PET-OMat-S (machine-learned potential) run on Ir3Se2Te4 (No. 12) (remark: without LO-TO splitting) finished: highest optical phonon frequency at Γ = 219 cm⁻¹
r2SCAN meta-GGA run on K4Na2AsBi (P-6m2) finished: ΔEf = -0.5 eV/atom